{"formula": "Si (silicon)", "case": "interstitial Tc (Tc_i), charge -1, spin 1, about Td symmetry, nucleus: Si with 4 Si at 2.35 to 2.38 Å and 1 Tc at 2.72 Å, 2.72 Å from the atom with the most spin, mean of 6 alike", "xc": "r2SCAN on HSE06 geometries", "remark": "sensitive to the k-mesh", "net spin on the atom (in its Voronoi cell) [electrons]": 0.002}